MACE-MPA-0 (machine-learned potential) run on zinc-blende indium monophosphide in F-43m, #216, +1.5% (111) biaxial strain finished: E_strain = 4.857 meV/atom, mean in-plane stress σ_∥ (positive = tensile) = 1.907 GPa
r²SCAN0 run on brucite-type H2CdO2, ε_biax = -2.4% in the (0001) plane, all other strains zero finished: calculated E_g (direct) = 4.904 eV